Computed values

compound, symmetry, case, functional, remark, result, lab value
BaLaNO, "Pca21, No. 29", "(100) slab, thickness t = 3.7 Å", DFT-r2SCAN, -, valence band maximum below the vacuum level 2.07 eV, -
NiAu2, "I4/mmm, No. 139", "(110) slab, thickness t = 10.0 Å", DFT-PBEsol, -, N(E) within ~0.2 eV of EF 1.294 states/eV per atom, -
D03 Fe3Ga, -, "Ge substitutional on Ga (Ge_Ga), sublattice concentration 1/8", TM, doubtful: it includes the strain energy of another functional's geometry, substitutional energy -0.24 eV, -
Ta5WMo4, P4/mmm, "(110) surface, 4.5 Å film", HISS, -, calculated energy band gap 0.00 eV, -
Ca4HfNb3N8, "R-3m, No. 166", "neutral N vacancy (V_N) (next to 3 Ca and 3 Nb), supercell size: 32 atoms, reference: pure elements", optB88-vdW, doubtful: it includes the strain energy of another functional's geometry, formation energy 3.45 eV, -
HfSn2S6, "C2/m, No. 12", "two-dimensional crystal, layer count 1", HSE06@PBE, -, valence band maximum below the vacuum level 7.21 eV, -
Ru2O5, "C2/c, No. 15", "S substitutional on O (S_O) (site 2 of 3), sublattice concentration 1/20", vdW-DF2, doubtful: it includes the strain energy of another functional's geometry, substitutional energy 1.65 eV, -
KSrBrI2, "Cmcm, No. 63", -, GW (G₀W₀@r2SCAN), -, calculated largest energy gap near the Fermi level 5.962 eV; calculated gap between the highest occupied and lowest unoccupied levels 5.962 eV, -
Nb4W2Si3Ge, "Amm2, No. 38", -, revTPSS, doubtful: it includes the strain energy of another functional's geometry, mixing energy relative to Nb2WSi2 and Nb2WGe2 in the P4/mbm structure 0.735 meV per atom, -
Sc4AgCu2Ga, "R-3m, No. 166", "(10-10) slab, thickness t = 6.7 Å", DFT-r2SCAN, -, surface energy σ 1.49 J/m², -
fcc Ir, Fm-3m, "(311) surface, 10.4 Å film", MEAM (force field), -, surface energy σ 3.10 J/m², -
LiOH, P4/nmm, "neutral H vacancy, 24-atom cell", DFT (LDA), -, total spin moment per cell 1 Bohr magnetons; largest local spin magnetic moment μ_spin 0.686 Bohr magnetons, -
InBiS, -, "Se substitutional on S (Se_S) in a sheet, sublattice concentration 1/12", DFT-r2SCAN, -, electron affinity 3.40 eV, -
Mg6GaSn, "P4/mmm, No. 123", "neutral C interstitial (C_i), supercell size: 32 atoms, reference: pure elements", r2SCAN+SOC, -, formation energy 0.28 eV, -
WTi2O6, -, "film, in (10-10) orientation,, approximately 13 Å thick, indexed in the ordered unit cell, with V on the outermost Ti sites", DFT-r2SCAN, -, work function 3.25 eV, -
TiCu2Ge, P4/mmm, "neutral C interstitial, 32-atom cell", DFT-HSE06, -, N(E) within ~0.4 eV of EF 0.337 states/eV per atom, -
Pd5HgSe, "P4/mmm, No. 123", "neutral Pd vacancy (V_Pd) (12-fold site), supercell size: 28 atoms, reference: pure elements", SevenNet-0 (machine-learned potential), -, formation energy 0.60 eV, -
V5CrPd2, "P-4m2, No. 115", -, rev-vdW-DF2, doubtful, atomic volume 13.5 A^3/atom, -
Au5In, "P4/mmm, No. 123", "Ag substitutional on Au (Ag_Au) (next to 9 Au and 1 In), sublattice concentration 1/20", DFT-r2SCAN, -, substitutional energy -0.10 eV, -
rhombohedral indium oxide, -, "Rh substitutional on In (Rh_In), sublattice concentration 1/12", DFT-HSE06, doubtful, calculated largest energy gap near the Fermi level 1.796 eV, "undoped In2O3 (corundum (α), R-3c): optical gap = 3.7 eV"
AlInGe2O7, Imma, -, MACE-MPA-0 (machine-learned potential), -, atomic volume 10.2 A^3/atom, -
ScRh4Ga3, "R-3m, No. 166", "(10-10) slab, thickness t = 6.2 Å", HSEsol, -, work function 4.23 eV, -
In4Sb3Se, "I-42m, No. 121", "neutral In-on-Sb antisite defect (In_Sb) (site 1 of 2), periodic cell with 32 atoms", r2SCAN+D3(BJ), -, N(E) within ~0.4 eV of EF 0.202 states/eV per atom, -
RbVN2, "I-42d, No. 122", -, vdW-DF-cx, -, atomic volume 17.0 A^3/atom, -
PbSnS2, R-3m, "neutral Pb-on-S antisite (next to 6 Pb), 32-atom cell", DFT-HSE06, doubtful, total spin moment per cell 0.250 Bohr magnetons; largest local spin magnetic moment μ_spin 0.038 Bohr magnetons, -
Fr3K2AgP2, "R-3m, No. 166", -, DFT-r2SCAN, -, enthalpy of formation -0.31 eV/atom, -
VMo4, "C2/m, No. 12", "(010) slab, thickness t = 8.7 Å", rMS-RPBEl, -, work function 4.41 eV, -
Nb5Ni4P4, P-1, -, DFT-r2SCAN, -, a 3.511 Å; lattice parameter b 7.237 Å; lattice parameter c 7.237 Å, -
Fe2CoSn3, "Cmmm, No. 65", "Ga substitutional on Co (Ga_Co), sublattice concentration 1/6", DFT-r2SCAN, -, N(E) within ~0.4 eV of EF 0.611 states/eV per atom; spin polarization P close to the Fermi level -30.44 %; total spin moment per cell 37.49 Bohr magnetons; largest local spin magnetic moment μ_spin 2.725 Bohr magnetons, -
LaIrAl, "Pnma, No. 62", "neutral Ir vacancy (V_Ir), periodic cell with 24 atoms", DFT-r2SCAN, doubtful: the result may have an error that comes from the set-up or the analysis, average outward displacement of the defect's nearest neighbors 0.077 Å, -
CrPtNi3, "C2/m, No. 12", "(100) slab, thickness t = 19.0 Å", v2-sregTM, -, work function 4.55 eV, -
luzonite Cu3AsS4, -, "O substitutional on S (O_S), sublattice concentration 1/16", DFT-PBEsol, -, N(E) within ~0.4 eV of EF 0.253 states/eV per atom, -